First-principles data

Crystal, Case, Method, Remark, Equilibrium defect charge state for EF at the monoclinic HfO2 VBM [e], Stable charge with the Fermi level at the CBM of monoclinic HfO2 [e]
O vacancy near the interface of monoclinic HfO2(001) on amorphous SiO2, 5.9 Å into the monoclinic HfO2 from interface 1, HISS, one site in one model; shallow levels aren't counted, 2, -2